| crystal | symmetry | method | result |
|---|---|---|---|
| MgHg3S2Te2 | Pm | MN15 | theoretical band gap 1.47 eV |
| Bi2S2BrCl | Pmm2 | SCAN+rVV10 | volume 29.2 Å³/atom |